{"compound": "SrHfZrOs3PtAl2(001) slab", "space_group": "No. 59", "method": "DFT (PBEsol)", "surface energy [J/m2]": 0.4}
{"compound": "lead sulfide(010) slab", "space_group": "No. 63", "method": "r2SCAN+rVV10", "surface energy [J/m2]": 0.2}
{"compound": "Pb2CoTaO6(111) slab", "space_group": "No. 225", "system": "treated as non-magnetic", "method": "r2SCAN meta-GGA", "surface energy [J/m2]": 1.2}
{"compound": "KBaSiTe3(110) slab", "space_group": "No. 12", "method": "r2SCAN meta-GGA", "surface energy [J/m2]": 0.3}
{"compound": "V3WRe5Al", "space_group": "I4/mmm", "system": "(001) surface", "method": "DFT-LDA", "surface energy [J/m2]": 3.6}
{"compound": "OsSiTe", "space_group": "P21/c", "system": "(21-1) surface", "method": "r2SCAN meta-GGA", "surface energy [J/m2]": 1.2}
{"compound": "Al2TeO6(10-12) slab", "space_group": "No. 162", "method": "r2SCAN meta-GGA", "surface energy [J/m2]": 1.8}
{"compound": "NdCu3Ni4O12(101) slab", "space_group": "No. 71", "method": "r2SCAN meta-GGA", "surface energy [J/m2]": 1.3}
{"compound": "LiTiTa3N5(011) slab", "space_group": "No. 25", "method": "r2SCAN meta-GGA", "surface energy [J/m2]": 2.2}
{"compound": "Y5Ni10Al2", "space_group": "Imm2", "system": "(100) surface, no spin", "method": "r2SCAN meta-GGA", "surface energy [J/m2]": 1.7}
{"compound": "Ta3Si2(112) slab", "space_group": "No. 121", "method": "r2SCAN meta-GGA", "surface energy [J/m2]": 2.4}
{"compound": "IrPt3Si2", "space_group": "P-4m2", "system": "(111) surface", "method": "r2SCAN meta-GGA", "surface energy [J/m2]": 2.2}
{"compound": "AcVO3", "space_group": "C2/c", "system": "(31-1) surface", "method": "r2SCAN meta-GGA", "surface energy [J/m2]": 1.4}
{"compound": "Ag3SbTe4(021) slab", "space_group": "No. 12", "method": "r2SCAN+rVV10", "surface energy [J/m2]": 0.5}
{"compound": "Sc3Ni7B2", "space_group": "R-3m", "system": "(10-14) surface, no spin", "method": "r2SCAN meta-GGA", "surface energy [J/m2]": 2.1}
{"compound": "MnFe3Ga(10-3) slab", "space_group": "No. 11", "method": "r2SCAN meta-GGA", "surface energy [J/m2]": 1.9}